Computed values

| compound | symmetry | case | functional | density of states within about 0.4 eV of the Fermi level [states/eV per atom] |
|---|---|---|---|---|
| CaPtGe | P31m | neutral Pt interstitial (Pt_i), 27-atom host supercell | optB88-vdW | 0.370 |